A Zn atom (neighbours O at 1.92, 1.97, 1.97 and 2.12 Å; nearest metal Ga at 2.84 Å; 5.42 Å from the defect) at an O vacancy holding two H (charge +1; as H2; the missing O was bonded to 1 In, 1 Ga and 1 Zn; nearest metals In at 2.1 Å, Zn at 2.4 Å, Zn at 2.9 Å, Ga at 3.0 Å and Ga at 3.2 Å) in non-crystalline InGaZnO4 formed by cooling at 3 kelvin per picosecond was studied in HSE06 on r²SCAN geometries (remark: a learned potential made the glass; it may ionize in a larger cell; this form is never the stable one in HSE06), where its atomic s spin population ρs in the PAW sphere equals 0.002 electrons, its np↑ − np↓ within the atomic PAW sphere equals 0.001 electrons and its d-orbital spin population in the atom's PAW sphere equals 0.001 electrons.